Calculated properties

We ran r2SCAN on Y4P3Se [I4/mmm] and found that its lattice constant a is 5.695 Å, its lattice constant c is 11.40 Å, its density is 4.740 g/cm³ and its average distance from each atom to its closest neighbor is 2.817 Å.